Simulation summary

| compound | symmetry | system | theory | remark | result |
|---|---|---|---|---|---|
| tetragonal PbAl<sub>2</sub>SnO<sub>6</sub> | I-42m, #121 | - | r²SCAN | doubtful | directionally averaged hole effective mass (harmonic mean) 0.804 m0 |
| rhombohedral Mg<sub>2</sub>TiSiO<sub>6</sub> | R3, #146 | - | PBE | - | directionally averaged hole effective mass (harmonic mean) 1.666 m0 |
| BaSrTi2O6 | P4/mmm | - | PBEsol | doubtful | directionally averaged hole effective mass (harmonic mean) 1.126 m0 |
| cubic BaCl<sub>2</sub> | Fm-3m, #225 | -1.5% uniaxial strain along [001] | PBE | - | directionally averaged hole effective mass (harmonic mean) 1.213 m0; total energy per atom referenced to zero strain 1.079 meV/atom; σ<sub>uniaxial</sub> (tensile > 0) -0.637 GPa |
| orthorhombic LaAlO<sub>3</sub> | Imma, #74 | - | PBEsol | doubtful | directionally averaged hole effective mass (harmonic mean) 1.545 m0 |
| tetragonal ordered Zr<sub>0.25</sub>Ti<sub>0.75</sub>O<sub>2</sub> | P-4m2, #115 | -1.2% biaxial strain in the (110) plane | rev-vdW-DF2 | doubtful | directionally averaged hole effective mass (harmonic mean) 1.970 m0 |
| monoclinic ordered W<sub>0.5</sub>Mo<sub>0.5</sub>SSe | Pm, #6 | -3% biaxial strain in the (001) plane | rev-vdW-DF2 | - | directionally averaged hole effective mass (harmonic mean) 1.075 m0; total energy per atom referenced to zero strain 28.68 meV/atom; average in-plane stress (tensile positive) -8.217 GPa |
| trigonal MgZnPI | P3m1, #156 | at 8 GPa | PBE | - | directionally averaged hole effective mass (harmonic mean) 0.591 m0 |
| tetragonal ordered W<sub>0.75</sub>Mo<sub>0.25</sub>S<sub>3</sub> | P4, #75 | - | PBE+U | - | directionally averaged hole effective mass (harmonic mean) 3.859 m0 |
| hexagonal Ba<sub>3</sub>S<sub>2</sub>Se | P-6m2, #187 | - | PBEsol | - | directionally averaged hole effective mass (harmonic mean) 1.762 m0; polycrystalline shear modulus in the Voigt-Reuss-Hill approximation 22.21 GPa; polycrystalline Young's modulus (Hill) 56.91 GPa; C<sub>11</sub> 66.50 GPa; C<sub>12</sub> 31.24 GPa |
| orthorhombic ZrSnO<sub>4</sub> | Pnc2, #30 | - | PBE | doubtful | directionally averaged hole effective mass (harmonic mean) 2.501 m0 |
| monoclinic KCrO<sub>2</sub> | C2/m, #12 | - | PBEsol+U | - | directionally averaged hole effective mass (harmonic mean) 2.689 m0; max. atomic spin moment m<sub>s</sub> 2.945 μB |
| HfSiC2 | P3m1 | - | PBEsol | - | directionally averaged hole effective mass (harmonic mean) 0.896 m0 |
| laurite (RuS<sub>2</sub>) | - | -4.5% uniaxial strain along [111] | r²SCAN | - | directionally averaged hole effective mass (harmonic mean) 1.028 m0 |
| MgZn2Se3 | P3m1 | - | PBEsol | - | directionally averaged hole effective mass (harmonic mean) 0.281 m0; polycrystalline shear modulus in the Voigt-Reuss-Hill approximation 22.15 GPa; polycrystalline Young's modulus (Hill) 58.96 GPa; C<sub>11</sub> 94.46 GPa; C<sub>12</sub> 42.14 GPa |
| tetragonal perovskite PbTiO<sub>3</sub> | - | at 4 GPa | LDA | - | directionally averaged hole effective mass (harmonic mean) 0.421 m0 |
| monoclinic Ba<sub>2</sub>PbGeF<sub>12</sub> | C2/m, #12 | -1.5% uniaxial strain along [010] | PW91 | - | directionally averaged hole effective mass (harmonic mean) 3.545 m0; total energy per atom referenced to zero strain 0.554 meV/atom; σ<sub>uniaxial</sub> (tensile > 0) -0.729 GPa |
| Ga3AlIn2N6 | P31m | -3% uniaxial strain along [1-100] | r²SCAN | - | directionally averaged hole effective mass (harmonic mean) 0.436 m0; total energy per atom referenced to zero strain 9.059 meV/atom; σ<sub>uniaxial</sub> (tensile > 0) -7.829 GPa |
| monoclinic NbVO<sub>5</sub> | Cm, #8 | +1.6% biaxial strain in the (001) plane | PBEsol | - | directionally averaged hole effective mass (harmonic mean) 2.108 m0; total energy per atom referenced to zero strain 6.580 meV/atom; average in-plane stress (tensile positive) 5.206 GPa |
| trigonal TiSnS<sub>4</sub> | P-3m1, #164 | - | PBE | - | directionally averaged hole effective mass (harmonic mean) 0.742 m0 |
| 2H-CuGaO2 | P63/mmc | +2% biaxial strain in the (0001) plane | PBEsol | doubtful | directionally averaged hole effective mass (harmonic mean) 3.220 m0 |
| trigonal CaCd<sub>2</sub>As<sub>2</sub> | P-3m1, #164 | -0.5% biaxial strain in the (0001) plane | PBEsol+D3 | - | directionally averaged hole effective mass (harmonic mean) 0.092 m0; total energy per atom referenced to zero strain 0.449 meV/atom; average in-plane stress (tensile positive) -0.651 GPa |
| monoclinic ordered Li<sub>2</sub>Ge<sub>0.5</sub>Si<sub>0.5</sub>Se<sub>3</sub> | Cm, #8 | - | PBE | doubtful | directionally averaged hole effective mass (harmonic mean) 0.551 m0 |
| monoclinic Hf<sub>3</sub>SnO<sub>8</sub> | P2/m, #10 | at 3 GPa | PBEsol | - | directionally averaged hole effective mass (harmonic mean) 1.712 m0 |
| LiPb2O6I | Fm-3m | -1.5% biaxial strain in the (111) plane | PBE | doubtful | directionally averaged hole effective mass (harmonic mean) 1.732 m0 |
| Li2TaNbO6 | R3 | -3% uniaxial strain along [0001] | PBEsol | doubtful | directionally averaged hole effective mass (harmonic mean) 2.708 m0 |
| monoclinic ordered SnS<sub>1.25</sub>Se<sub>0.75</sub> | Cm, #8 | -1.6% biaxial strain in the (001) plane | PBEsol | doubtful | directionally averaged hole effective mass (harmonic mean) 0.680 m0 |
| Ge3Si11 | R3m | +1% uniaxial strain along [0001] | PBEsol | doubtful: the gap is so narrow that the bands may be inverted | directionally averaged hole effective mass (harmonic mean) 0.183 m0 |
| rhombohedral Cs<sub>4</sub>BaBr<sub>6</sub> | R-3c, #167 | +3.6% uniaxial strain along [11-20], other dimensions held | PBE | doubtful | directionally averaged hole effective mass (harmonic mean) 2.277 m0 |
| monoclinic In<sub>3</sub>BN<sub>4</sub> | Pm, #6 | - | mBJ | - | directionally averaged hole effective mass (harmonic mean) 0.361 m0 |
| cubic CsKAgScCl<sub>6</sub> | F-43m, #216 | - | r2SCAN+rVV10 | - | directionally averaged hole effective mass (harmonic mean) 0.914 m0 |
| trigonal ScYAl<sub>2</sub>O<sub>6</sub> | P-3m1, #164 | -1% biaxial strain in the (0001) plane | GLLB-SC | - | directionally averaged hole effective mass (harmonic mean) 1.297 m0 |